Calculated properties

hexagonal indium phosphide [P6$_3$mc], wurtzite phase, under uniaxial tensile stress in the [2$\bar{1}$$\bar{1}$0] direction by r2SCAN meta-GGA => transverse strain perpendicular to the loading direction and to [0001] at 1% tensile strain -0.4 %, transverse strain perpendicular to the loading direction and to [0001] at 2.5% tensile strain -0.9 %, transverse strain perpendicular to the loading direction and to [0001] at 5% tensile strain -1.9 %, transverse strain perpendicular to the loading direction and to [0001] at 7.5% tensile strain -2.9 %, transverse strain perpendicular to the loading direction and to [0001] at 10% tensile strain -4.0 %, transverse strain perpendicular to the loading direction and to [0001] at 12.5% tensile strain -5.0 %
ruthenium [P6$_3$/mmc], ordered alloy formed by replacing 1 out of every 16 Ru atoms with Se, neutral Ru15Se cell of symmetry Pm, in tension along [0001], other stresses relaxed by r2SCAN meta-GGA (remark: run without spin, though a magnetic state lies lower at the highest stress; the cell distorts with no load, and only one orientation of that was followed) => transverse strain perpendicular to the loading direction and to [2$\bar{1}$$\bar{1}$0] at 11.2% tensile strain -2.1 %, transverse strain perpendicular to the loading direction and to [2$\bar{1}$$\bar{1}$0] at 12.5% tensile strain -2.3 %
cubic cobalt aluminide [Pm$\bar{3}$m], tensile loading in the [100] direction, uniaxial stress state by r2SCAN meta-GGA (remark: run without spin, though a magnetic state lies lower at the highest stress) => transverse strain along [010] at 1% tensile strain -0.3 %, transverse strain along [010] at 2.5% tensile strain -0.7 %, transverse strain along [010] at 5% tensile strain -1.4 %, transverse strain along [010] at 7.5% tensile strain -2.2 %, transverse strain along [010] at 10% tensile strain -2.9 %, transverse strain along [010] at 12.5% tensile strain -3.5 %
WSi2 [I4/mmm], C11b structure, in tension along [111], other stresses relaxed by r2SCAN meta-GGA (remark: past the first instability in r2SCAN) => transverse strain along [1$\bar{1}$0] at 12.5% tensile strain -2.1 %, transverse strain along [1$\bar{1}$0] at 15% tensile strain -2.6 %, transverse strain along [1$\bar{1}$0] at 17.5% tensile strain -2.9 %, transverse strain along [1$\bar{1}$0] at 18.1% tensile strain -3.0 %, transverse strain along [1$\bar{1}$0] at 18.8% tensile strain -3.0 %, transverse strain along [1$\bar{1}$0] at 19.4% tensile strain -3.1 %